{"compound": "InGaZnO₄ quenched into the amorphous state at 3 K ps⁻¹", "system": "O atom (bonded to 1 In, 1 Ga and 2 Zn at 1.94 to 2.20 Å), defect-free, quenched sample 2", "method": "LAK on r2SCAN geometries", "remark": "such values missed their lab check; a learned potential made the glass", "C_Q(¹⁷O) [MHz]": -1.55}